Q: What does DFT (r2SCAN) give for KLiS (P4/nmm)?
A: The magnetic moment per atom is 0.00 μ_B/atom.

Q: What does DFT (r2SCAN) give for Lu5Si3 (P63/mcm)?
A: The magnetic moment per atom is 0.00 μ_B/atom.